First-principles data

Compound & Space group & Case & Method & Remark & Result \\
\hline
Mg2AsP7 & P1 & -3% uniaxial strain along [001] & DFT-HSE06 & - & computed band gap Eg 0.98 eV \\
Sn2Ag6Sr & P4/mmm & - & SevenNet-l3i5 (machine-learned potential) & doubtful: it relaxed to a cell whose proportions differ from the given one's by over 8% & bulk modulus B0 54 GPa \\
Bi2PbTe2Se2 & P2/m & +1.5% uniaxial strain along [100] & DFT-HSE06 & - & computed band gap Eg 0.83 eV \\
Al3Pu & Pm-3m & +4.5% biaxial strain in the (001) plane & rVV10 & doubtful: the result may have an error that comes from the set-up or the analysis & largest atomic spin magnetic moment 4.925 μ_B \\
Sc3Al & P4/mmm & on the lattice of Pu3Al & PBEsol+U & - & density of states within about 0.4 eV of the Fermi energy 1.447 states/eV per atom \\
C4H3BrN2 & P21/c & - & rVV10 & - & computed direct band gap 3.163 eV \\
Hg2SiTe4 & I-42m & - & SG4 & - & Debye temperature ΘD from the average sound velocity 139.3 K \\
Bi2Ag3 & C2/m & on the lattice of Ag3In2 & DFT-PBEsol & - & density of states within about 0.2 eV of the Fermi energy 0.380 states/eV per atom \\
C4Se6 & P21/c & - & r2SCAN+D3(BJ) & doubtful & CBM effective mass 1.39 m0 \\
GaV2C MAX phase & - & - & DFT-HSE06 & - & elastic stiffness c33 343.0 GPa; elastic stiffness c44 160.8 GPa; Poisson's ratio (Voigt–Reuss–Hill average) 0.218; polycrystalline longitudinal sound velocity 7.692 km s⁻¹; polycrystalline shear wave velocity 4.617 km s⁻¹; Debye temperature ΘD from the average sound velocity 672.1 K \\
FeNbAs & P-62m & - & DFT-PBEsol & not the ground state & elastic stiffness c13 182.2 GPa; elastic stiffness c33 330.2 GPa; elastic stiffness c44 107.4 GPa; largest atomic spin magnetic moment 0.465 μ_B; Poisson's ratio (Voigt–Reuss–Hill average) 0.317; polycrystalline longitudinal sound velocity 6.287 km s⁻¹ \\
CsHBr2 & I4/mcm & +0.75% shear strain between [110] and [001] & DFT-HSE06 & - & CBM effective mass 0.37 m0 \\
MgAgCuSiSe2Te2 & C2 & - & DFT-HSE06 & - & computed band gap Eg 1.40 eV \\
Ga3BN2P2 & Pm & - & HISS & - & computed band gap Eg 0.00 eV \\
CdAsP & C2 & - & SCAN+rVV10 & - & density of states within about 0.2 eV of the Fermi energy 0.273 states/eV per atom \\
SnHfBa3O7 & I4mm & - & DD-RSH-CAM & - & computed direct band gap 5.967 eV \\
Ir3MoSi5 & P3m1 & - & DFT-HSE06 & - & min. optical phonon freq. at Γ (imag. as negative) 55.60 1/cm \\
Pd11Hf9 & I4/m & on the lattice of Hf9Ni11 & DFT-HSE06 & - & computed band gap Eg 0.00 eV \\
Pb2SnS3 & Immm & started as Immm & HISS & - & mean atomic volume 25.9 Å^3/atom \\
GeH2Br2 & C2/c & - & r2SCAN+D3(BJ)-ATM & - & mean atomic volume 22.7 Å^3/atom \\
Pt6Ni2Co3Rh & I4/mmm & - & LDA (VWN) & - & magnetic moment per atom 0.71 Bohr magnetons per atom \\
Ir6CrZr & P4/mmm & on the lattice of TaCrIr6 & DFT-r2SCAN & - & magnetic moment per atom 0.15 Bohr magnetons per atom \\
IrNiCo & P3m1 & - & DFT-PBEsol & - & computed band gap Eg 0.00 eV \\
ReAg3F7 & Cm & - & DFT-PBEsol & - & formation energy per atom -1.37 eV/atom \\